First-principles data

Formula  Symmetry  Method  Energy of formation [eV per atom]  lab value
LiSc₂Te₄  Fd-3m, No. 227  r2SCAN+rVV10  -1.22  -
Sc₃HfHgB₇  P-31m, No. 162  r²SCAN  -0.86  -
KLaO₂  R-3m, No. 166  r²SCAN  -2.87  -
La₇Cu₁₆ZrO₃₂  P1, No. 1  r2SCAN+U  -1.89  -
Ti₄Ag₂Au₃C₃  P6₃/mmc, No. 194  r²SCAN  -0.62  -
Ti₄₈Si₁₅Bi  P-6m2, No. 187  r²SCAN  -0.45  -
CsCuTeS₃  P2₁3, No. 198  r2SCAN+rVV10  -0.51  -
KLa₂Te₃  P-3m1, No. 164  r²SCAN  -1.78  -
NbGaGe  Fdd2, No. 43  r²SCAN  -0.34  -
Sb3Te4  R-3m  r2SCAN+D4  -0.05  -
BiPS4  Ibca  r2SCAN+rVV10  -0.39  -
melilite-type Ba₂ZnGe₂OS₆  -  r²SCAN  -1.47  -
CoAl₂  Fd-3m, No. 227  r²SCAN  -0.39  -
rubidium perrhenate (RbReO₄)  Pnma, No. 62  r2SCAN+rVV10  -2.05  RbReO4 (I41/a): formation enthalpy -256.9 kcal/mol (298 K)
CoRh2O4  Fd-3m  r2SCAN+U  -1.11  -
Re5B6  P63/mmc  r²SCAN  -0.39  -
Mn₃SnBi  Pnma, No. 62  r2SCAN+rVV10  0.00  -
LiMg₂CdAlS₅  Cc, No. 9  r2SCAN+rVV10  -1.38  -
MoOsB₂  Pmc2₁, No. 26  r²SCAN  -0.17  -
MoO3  P2/c  r2SCAN+U  -1.90  MoO3 (Pnma): formation enthalpy -176.5 kcal/mol, or -1.913 eV/atom (291 K)
LiCuNi8Co8Ga6O32  P-4m2  r²SCAN  -1.49  -
ScB₁₃C  Ima2, No. 46  r²SCAN  -0.28  -
Cd₂GeSiP₄  I-4, No. 82  r2SCANh  -0.24  -
CaZr₂ON₂  I4/mmm, No. 139  r²SCAN  -2.27  -
PbF3  P42/mcm  HSE06+D3  -2.14  -
LiScU2O4Cl8  C2  r2SCAN+rVV10  -2.52  -
NaSr₃SbO₆  R-3c, No. 167  BEEF-vdW  -2.39  -
ScSbO₄  P2/c, No. 13  r2SCAN+rVV10  -2.62  -
ScMgAu₂  Fm-3m, No. 225  r²SCAN  -0.78  -
MgCr₂Pt₉  P4/mmm, No. 123  r²SCAN  -0.44  -
CdZnS₂  Pna2₁, No. 33  r2SCAN+rVV10  -0.88  -
YZrGe₂  Pmn2₁, No. 31  r2SCAN+rVV10  -0.93  -